Simulation summary

carbon replacing one host atom in the outermost plane of the iridium (111) surface, off-site relaxation of C by RPBE on rescaled rev-vdW-DF2 geometries (remark: the same calculation in rev-vdW-DF2 missed its lab check on pure metals; metastable, as the impurity lies lower away from the site) → substitution energy (C taken from gaseous CH4 minus 2 H2, Ir returned to solid Ir) 3.98 eV, segregation energy (from the like site 4.4 Å deep, negative if this site is favored) -0.64 eV